Simulation summary

Calculations on tetragonal BaCdLa₂ in P4mm, No. 99 with r²SCAN+SOC (remark: doubtful) yield a mean Fermi velocity ⟨v_F⟩ of 2.361 10⁵ m/s. With r²SCAN+SOC, we obtain for YLaAgCu in F-43m (remark: doubtful) a mean Fermi velocity ⟨v_F⟩ of 4.040 10⁵ m/s. Calculations on monoclinic WZn in P2₁/m, No. 11 with r²SCAN+rVV10 (remark: doubtful) yield a mean Fermi velocity ⟨v_F⟩ of 5.175 10⁵ m/s. With PBEsol+SOC, we obtain for orthorhombic Ag₂InSb in Pmmm, No. 47 (remark: doubtful) a mean Fermi velocity ⟨v_F⟩ of 8.216 10⁵ m/s. With optB88-vdW, we obtain for tetragonal SeZr in P4/nmm, No. 129 (remark: doubtful) a mean Fermi velocity ⟨v_F⟩ of 2.568 10⁵ m/s. Calculations on tetragonal MgScSn₂ in P4/mmm, No. 123 with PBEsol (remark: doubtful) yield a mean Fermi velocity ⟨v_F⟩ of 6.067 10⁵ m/s. With r²SCAN, we obtain for orthorhombic CoNb₂Ti in Imm2, No. 44 (in the unit cell of TiMo₂Co) a mean Fermi velocity ⟨v_F⟩ of 2.590 10⁵ m/s. Calculations on cubic PtV in Pm3̄m, No. 221 with rSCAN (remark: doubtful) yield a mean Fermi velocity ⟨v_F⟩ of 3.302 10⁵ m/s and a spin polarization near the Fermi level of 49.45 %.